DFT results

crystal & symmetry & system & method & remark & isotropic ⁹¹Zr hyperfine coupling a [MHz] \\
\hline
monoclinic ZrO2 & P21/c & F on O's site next to N on O's site, charge +1, spin 1/2, on the O site with 3 Zr at a mean 2.09 Å and the O site with 3 Zr at a mean 2.09 Å, about C1 symmetry, nucleus: Zr with 5 O at 2.04 to 2.23 Å, 1 F at 2.20 Å and 1 N at 2.20 Å, 2.2 Å from the atom with the most spin & DD-PBE0 on HSE06 geometries & this charge is never the stable one; the isotropic part is numerically unsure by about 3 MHz; the isotropic part lacks core polarization & 10.3 \\